Computed values

Within r2SCAN+rVV10, the (100) surface of ZnSc2O4 [Fd-3m] is found to have an ionization potential (IP) of 5.73 eV. Within r2SCAN, a (010)-oriented surface of orthorhombic titanium tin oxide (TiSnO4) [No. 65] is found to have an ionization potential (IP) of 7.45 eV.